First-principles data

compound; system; theory; remark; energy of the activated complex relative to the reactant in the gas phase [eV]
formation of CH₃CHI* and H* from CH₃CH₂I* on the Rh(111) slab with Cp preadsorbed at a surface density of 1.9 nm⁻²; 1.57 nm² cell; r²SCAN+rVV10//rev-vdW-DF2; "the same calculation in rev-vdW-DF2 missed its lab check on clean surfaces' barriers; any barrier to entering the layer is left out; only an estimate, as no saddle converged; the slab's lower magnetic state isn't used; a reactant or product has no intact minimum; further bonds break past the saddle"; -1.05
surface reaction N₂H₄(ads) → 2 NH₂(ads) on Mo(110) with CH₂CHCHCH₂ preadsorbed at a coverage of 1.8 nm⁻²; 1.12 nm² cell; RPBE//rev-vdW-DF2; "the layer has a lower arrangement that the search missed; any barrier to entering the layer is left out"; -0.25
the reaction HCHO* → HCO* + H* on Ru(0001) precovered with 2.9 PF3 per nm²; 1.02 nm² cell; rev-vdW-DF2; "this method missed its lab check on clean surfaces' barriers; any barrier to entering the layer is left out"; -1.24
the reaction CH3OH* → CH2OH* + H* on Ir(211) precovered with 1.8 CH2CHCH2 per nm²; 1.09 nm² cell; r²SCAN+rVV10//rev-vdW-DF2; "the same calculation in rev-vdW-DF2 missed its lab check on clean surfaces' barriers; any barrier to entering the layer is left out"; -0.44